formula	space group	case	functional	remark	density of states N(E) averaged over approximately EF ± 0.2 eV [states/eV per atom]
tetragonal ZrAl3	-	-	r²SCAN	-	0.249
NbMn (10-10)	R-3m	6.0 Å slab	PBE	doubtful	1.249